Simulation summary

hafnon (HfSiO4) by PBE0, of the electrons alone, at long wavelengths -> birefringence 0.056, optical refractive index 1.877
Y3Ga5O12 in Ia-3d by r2SCAN, without spin-orbit coupling, over all directions -> electron band mass 0.35 m_e